Computed values

a shorted capacitor of wurtzite Al0.86Sc0.14N (0001) between N-ended TaN(111) electrodes, 8 cation planes thick, ordered alloy with zigzag chains of the rarer cation, rock-salt TaN strained to fit the film, abrupt single-domain model by PBEsol on r2SCAN+rVV10 geometries (remark: not checked against measurements; an electrode reconstructed) => normal component of the electric field within the film (negative if directed against the polarisation) -0.4 MV/cm
short-circuited Mo(110)/wurtzite Al0.67Sc0.33N(0001)/Mo(110) capacitor, 8 cation planes thick, ordered alloy with zigzag chains of the rarer cation, bcc Mo strained to fit the film, single domain, with Si in place of all the outermost cations at its top interface, polarized toward the top interface by RPBE on r2SCAN+rVV10 geometries (remark: not checked against measurements) => normal component of the electric field within the film (negative if directed against the polarisation) 5.3 MV/cm
a shorted capacitor of polar (Pca21) Hf0.5Zr0.5O2 (001) between Ni(001) electrodes, 10 cation planes thick, ordered alloy, fcc Ni strained to fit the film, abrupt single-domain model, polarization counted from cubic fluorite by r2SCAN+rVV10 (remark: not checked against measurements) => normal component of the electric field within the film (negative if directed against the polarisation) 2.1 MV/cm
(001)-oriented SrVO3/P4mm-PbZr0.5Ti0.5O3/SrVO3 heterostructure with SrO-terminated electrodes under short-circuit boundary conditions, film 17 cation planes thick, (Zr,Ti)O2 termination, ordered-alloy model, SrVO3 (cubic perovskite) strained to fit the film, abrupt monodomain interfaces by RPBE on r2SCAN+rVV10 geometries (remark: not checked against measurements; sensitive to spin; carriers spilled into the film in r2SCAN+rVV10, so barriers and fields reflect a pinned band edge, not the interface) => normal component of the electric field within the film (negative if directed against the polarisation) -5.2 MV/cm
a shorted capacitor of polar (Pca21) Hf0.5Zr0.5O2 (001) between W(110) electrodes, 8 cation planes thick, ordered alloy, bcc W strained to fit the film, abrupt single-domain model, polarization counted from cubic fluorite, with 1/2 O removed and 1/2 F added for each outermost cation at its top interface, polarized away from the top interface by TASK on r2SCAN+rVV10 geometries (remark: not checked against measurements) => normal component of the electric field within the film (negative if directed against the polarisation) 4.2 MV/cm
CoSi2/Zn0.67Mg0.33O/CoSi2 stack in short circuit ((0001)-oriented wurtzite film, Si-terminated (111) electrodes), 8 cation planes thick, ordered alloy with zigzag chains of the rarer cation, fluorite-type CoSi2 strained to fit the film, single domain by r2SCAN+rVV10 (remark: not checked against measurements; an electrode reconstructed; an interface reacted; a band edge is near the Fermi level in r2SCAN+rVV10, so carriers may spill into the film) => normal component of the electric field within the film (negative if directed against the polarisation) 2.4 MV/cm
ferroelectric o-phase (Pca21) ZrO2 (001) layer between two grounded W (110) contacts, 8 cation planes thick, bcc W strained to fit the film, abrupt single-domain model, polarization counted from cubic fluorite, with 1/2 N added for each outermost cation at its top interface, polarized toward the top interface by LDA on r2SCAN+rVV10 geometries (remark: not checked against measurements) => normal component of the electric field within the film (negative if directed against the polarisation) -0.3 MV/cm
ZrN/Ga0.67Sc0.33N/ZrN stack in short circuit ((0001)-oriented wurtzite film, Zr-terminated (111) electrodes), 8 cation monolayers, zigzag-chain minority-cation order, rs-ZrN epitaxially strained to the film, single-domain state by PBEsol on r2SCAN+rVV10 geometries (remark: not checked against measurements; an interface reacted; carriers spilled into the film in r2SCAN+rVV10, so barriers and fields reflect a pinned band edge, not the interface) => normal component of the electric field within the film (negative if directed against the polarisation) 6.6 MV/cm
WZ ZnO(0001) between (0001)-oriented cobalt plates with no voltage across them, 8 cation planes thick, hcp Co strained to fit the film, abrupt single-domain model by r2SCAN+rVV10 (remark: not checked against measurements; an electrode reconstructed; carriers spilled into the film in r2SCAN+rVV10, so barriers and fields reflect a pinned band edge, not the interface) => normal component of the electric field within the film (negative if directed against the polarisation) 5.5 MV/cm
shorted capacitor of tetragonal (P42/nmc) HfO2 (100) between RuAl(110) electrodes, 8 cation planes thick, clamped to the polar phase's lattice, pseudocubic indices, fourfold axis in the plane along the polar phase's long axis, CsCl-type RuAl strained to fit the film, abrupt single-domain model by r2SCAN+rVV10 (remark: not checked against measurements; the film's middle turned polar) => magnitude of the film's internal electric field along the surface normal 1.0 MV/cm
ferroelectric o-phase (Pca21) ZrO2 (001) layer between two grounded Mo (110) contacts, 8 cation planes thick, bcc Mo strained to fit the film, abrupt single-domain model, polarization counted from cubic fluorite, with 1 O added for each outermost cation at its top interface, polarized away from the top interface by LDA on r2SCAN+rVV10 geometries (remark: not checked against measurements) => normal component of the electric field within the film (negative if directed against the polarisation) -1.4 MV/cm
short-circuited Ni(111)/wurtzite Al0.67Sc0.33N(0001)/Ni(111) capacitor, film: 8 cation layers, single domain, alloy ordering: zigzag minority-cation chains, electrodes: FCC Ni strained to film, interfaces: abrupt by RPBE on r2SCAN+rVV10 geometries (remark: not checked against measurements) => normal component of the electric field within the film (negative if directed against the polarisation) 0.6 MV/cm